InScO3 (R-3c) was studied in DFT-r2SCAN, where its energy of formation equals -2.70 eV per atom. SnGe3 (P-6m2) was studied in MACE-MPA-0 (machine-learned potential), where its energy of formation equals 0.04 eV per atom. Within MACE-MPA-0 (machine-learned potential), NaSrTa2O6 (Cmmm) is found to have an energy of formation of -2.94 eV per atom. Within DFT-PBE, Rb2SnBr3I3 (Fmm2) is found to have an energy of formation of -1.16 eV per atom. Within PET-OMAD-S+D3(BJ) (machine-learned potential), ScB7N8 (Amm2) is found to have an energy of formation of -1.05 eV per atom. Within DFT-PBEsol, GaAl2Bi3 (P3m1) is found to have an energy of formation of 0.09 eV per atom. NbWS4 (Cmmm) was studied in DFT-PBEsol, where its energy of formation equals -0.72 eV per atom. Within DFT-PBE, Cd4Hg3SeTe6 (R3m) is found to have an energy of formation of -0.33 eV per atom.